DFT-PBEsol gives the (001) surface of RuCoSi2 (space group P21) (4.6 Å film) a nearest-neighbor distance averaged over all atoms of 2.340 Å, a distance between the top and bottom atomic planes of the slab of 3.041 Å and a closest atom–atom distance of 2.272 Å.
optB88-vdW gives the (110) surface of V2W3 (space group C2/m) (12.3 Å film) a work function of 4.15 eV.
DFT-r2SCAN predicts that the (11-20) surface of MgZnO2 (space group P3m1) (4.9 Å film) has a surface energy γ of 1.38 J/m^2.
PBE+D3(BJ) predicts that Rb2CdI2Cl2 (space group I4/mmm) has an average electron effective mass of 0.44 m0.
EAM (force field) gives FeCo₂Pt (space group C2/m) a GH of 49.22 GPa and an E_Hill of 135.5 GPa.
DFT (LDA) predicts that a (010) slab of YScN₂ (space group C2/m) (5.0 Å film) has an ionization potential of 2.96 eV.
DFT-r2SCAN predicts that Ga at the Si position (GaSi) (site 3 of 3) in Ti₃MoSi₃Ge (space group Pmm2) (under -2.4% of biaxial strain in the (001) plane (on the ordered crystal's own axes), 16.7% Ga) has a DOS near EF (about ±0.4 eV) of 0.580 states/eV per atom.
DFT-PBEsol predicts that Si₂CGe (space group P3m1) has a cell parameter a of 3.421 Å and a lattice constant c of 5.955 Å.
PBE+D3(BJ) predicts that an ultrathin sheet of Sn₇ZnO₈ (space group Cm) (2 layers) has a nearest-neighbor distance averaged over all atoms of 2.165 Å, a vertical distance between the top and bottom atoms of 7.197 Å and an avg. interlayer spacing of 4.767 Å.
DFT-PBE predicts that a (100) slab of EuAl₄ (space group I4/mmm) (4.3 Å film) has a work function of 3.88 eV.
DFT-PBEsol predicts that a (010) slab of Sn₂Ge₃SeTe₄ (space group Cm) (6.3 Å film) (remark: doubtful: the k-mesh, or the interpolation on it, may be too coarse) has a distance between the top and bottom atomic planes of the slab of 4.295 Å and a closest atom–atom distance of 2.340 Å.
DFT-r2SCAN predicts that a (010)-oriented film of TiSi (titanium monosilicide) (about 9 Å thick, with Cu for the outermost Si) has a work function of 4.08 eV.